{"formula": "CaRu2O6", "sg": "P-31m", "case": "neutral calcium antisite on the ruthenium site, pure-element reservoirs, 27-atom supercell", "xc": "HSE", "remark": "doubtful: the cells may be in different spin or electronic states, so their differences needn't come from the stated change", "formation energy [eV]": -5.86}
{"formula": "Ti4VCrN6", "sg": "C2/m", "case": "neutral vacant titanium site (site 1 of 2), pure-element reservoirs, 24-atom supercell", "xc": "r²SCAN", "remark": "doubtful: the cells may be in different spin or electronic states, so their differences needn't come from the stated change", "formation energy [eV]": 2.89}
{"formula": "MgCuSb", "sg": "Cmc21", "case": "neutral magnesium antisite on the antimony site, pure-element reservoirs, 24-atom supercell", "xc": "r²SCAN", "formation energy [eV]": 1.61}
{"formula": "Ba2CuWO6", "sg": "I4/mmm", "case": "neutral vacant oxygen site (5-fold site), pure-element reservoirs, 30-atom supercell", "xc": "GGA-PBEsol", "remark": "doubtful", "formation energy [eV]": 3.04}
{"formula": "HfTiMoNi", "sg": "F-43m", "case": "neutral nickel antisite on the titanium site, pure-element reservoirs, 32-atom supercell", "xc": "r2SCAN+rVV10", "formation energy [eV]": 1.66}
{"formula": "Hg2ZnO3", "sg": "Cmc21", "case": "neutral vacant zinc site, pure-element reservoirs, 36-atom supercell", "xc": "r2SCAN+D3(BJ)", "remark": "doubtful: it includes the strain energy of another functional's geometry", "formation energy [eV]": 6.23}
{"formula": "Pd6InSb", "sg": "P-6m2", "case": "neutral vacant palladium site (site 1 of 2), pure-element reservoirs, 24-atom supercell", "xc": "BLYP", "remark": "doubtful: it includes the strain energy of another functional's geometry", "formation energy [eV]": -0.09}
{"formula": "TiNb2Ge6", "sg": "C222", "case": "neutral vacant niobium site, pure-element reservoirs, 36-atom supercell", "xc": "GGA-PBEsol", "formation energy [eV]": 3.21}
{"formula": "CaY2Pd", "sg": "P4/mmm", "case": "neutral vacant palladium site, pure-element reservoirs, 32-atom supercell", "xc": "optB88-vdW", "remark": "doubtful: it includes the strain energy of another functional's geometry", "formation energy [eV]": 2.40}
{"formula": "Ba2Au3InGa4", "sg": "P-4m2", "case": "neutral gallium antisite on the gold site (5-fold site), pure-element reservoirs, 30-atom supercell", "xc": "r2SCAN+SOC", "remark": "doubtful: it includes the strain energy of another functional's geometry", "formation energy [eV]": 0.38}
{"formula": "Ta2Pd9Ga", "sg": "P4/mmm", "case": "neutral Ta vacancy, 24-atom cell, from the pure elements", "xc": "MACE-MPA-0 (machine-learned potential)", "formation energy [eV]": 1.72}
{"formula": "ZrRhNiIn", "sg": "F-43m", "case": "neutral vacant rhodium site, pure-element reservoirs, 32-atom supercell", "xc": "r²SCAN", "formation energy [eV]": 1.24}
{"formula": "Ba2MgP2", "sg": "Cmc21", "case": "neutral vacant barium site (9-fold site), pure-element reservoirs, 30-atom supercell", "xc": "GGA-PBEsol", "remark": "doubtful", "formation energy [eV]": 4.78}
{"formula": "In3GaAs3Sb", "sg": "P1", "case": "neutral gallium self-interstitial, pure-element reservoirs, 32-atom supercell", "xc": "GGA-PBEsol", "formation energy [eV]": 1.50}
{"formula": "MgAg14Al", "sg": "Amm2", "case": "neutral vacant silver site (site 2 of 7), pure-element reservoirs, 32-atom supercell", "xc": "r²SCAN", "remark": "doubtful: it includes the strain energy of another functional's geometry", "formation energy [eV]": 0.71}
{"formula": "FeAl2B2", "sg": "P4/mbm", "case": "neutral boron antisite on the iron site, pure-element reservoirs, 40-atom supercell", "xc": "PET-OMat-S (machine-learned potential)", "formation energy [eV]": 3.03}
{"formula": "Pt8Cu", "sg": "I4/mmm", "case": "neutral hydrogen interstitial defect, Pt-rich limit, 27-atom supercell", "xc": "r2SCAN+SOC", "remark": "doubtful: it includes the strain energy of another functional's geometry", "formation energy [eV]": 0.60}
{"formula": "Sc3Pd2In4", "sg": "P-6", "case": "neutral Sc-on-In antisite (9-fold site), 27-atom cell, from the pure elements", "xc": "GGA-PBEsol", "formation energy [eV]": 1.45}
{"formula": "Mg2Sc2Cu", "sg": "I4/mmm", "case": "neutral Mg interstitial, 25-atom cell, from the pure elements", "xc": "SCAN+rVV10", "remark": "doubtful: it includes the strain energy of another functional's geometry", "formation energy [eV]": 1.92}
{"formula": "Sc3Ni4Ge2Si2", "sg": "Immm", "case": "neutral germanium antisite on the silicon site, pure-element reservoirs, 33-atom supercell", "xc": "HSE", "remark": "doubtful: it includes the strain energy of another functional's geometry", "formation energy [eV]": 0.42}
{"formula": "V3W2Al", "sg": "P4/mmm", "case": "neutral W-on-Al antisite, 24-atom cell, from the pure elements", "xc": "r²SCAN", "formation energy [eV]": 0.70}
{"formula": "BaCa2Au2", "sg": "Cmc21", "case": "neutral vacant calcium site (4-fold site), pure-element reservoirs, 30-atom supercell", "xc": "HSE", "remark": "doubtful: it includes the strain energy of another functional's geometry", "formation energy [eV]": 1.09}
{"formula": "V2CSi", "sg": "P63/mmc", "case": "neutral carbon antisite on the silicon site, pure-element reservoirs, 32-atom supercell", "xc": "TM", "remark": "doubtful: it includes the strain energy of another functional's geometry", "formation energy [eV]": 2.89}
{"formula": "Au7CuIn2Sb2", "sg": "C2/m", "case": "neutral copper self-interstitial, pure-element reservoirs, 24-atom supercell", "xc": "r²SCAN", "remark": "doubtful: the cells may differ in a second way, such as a distortion that only some of them made, so their differences needn't come from the stated change", "formation energy [eV]": 0.78}
{"formula": "Hf2CrRh", "sg": "P4/mmm", "case": "neutral vacant chromium site, pure-element reservoirs, 32-atom supercell", "xc": "r²SCAN", "formation energy [eV]": 1.18}
{"formula": "Ca2Ir3Si", "sg": "R-3m", "case": "neutral H interstitial, 24-atom cell, from the pure elements", "xc": "r²SCAN", "formation energy [eV]": -0.11}
{"formula": "CaLa2In9", "sg": "P4/mmm", "case": "neutral vacant indium site (site 1 of 4), pure-element reservoirs, 24-atom supercell", "xc": "r2SCAN+SOC", "remark": "doubtful: it includes the strain energy of another functional's geometry", "formation energy [eV]": 0.92}
{"formula": "CaRuO4", "sg": "I41", "case": "neutral vacant calcium site, pure-element reservoirs, 24-atom supercell", "xc": "r²SCAN", "formation energy [eV]": 8.00}
{"formula": "double perovskite Ba2LuSbO6", "case": "neutral helium interstitial defect, pure-element reservoirs, 40-atom supercell", "xc": "PBEsol+D3(BJ)", "remark": "doubtful: it includes the strain energy of another functional's geometry", "formation energy [eV]": 1.41}
{"formula": "TiNbV", "sg": "P4/nmm", "case": "neutral vacant vanadium site, pure-element reservoirs, 24-atom supercell", "xc": "HSE", "remark": "doubtful: it includes the strain energy of another functional's geometry", "formation energy [eV]": 2.61}
{"formula": "ZrTa3V8", "sg": "P3m1", "case": "neutral vacant vanadium site (site 1 of 4), pure-element reservoirs, 36-atom supercell", "xc": "SevenNet-l3i5 (machine-learned potential)", "formation energy [eV]": 2.08}
{"formula": "MgSn2HgTe4", "sg": "P2/m", "case": "neutral vacant mercury site, pure-element reservoirs, 32-atom supercell", "xc": "r²SCAN", "formation energy [eV]": -0.05}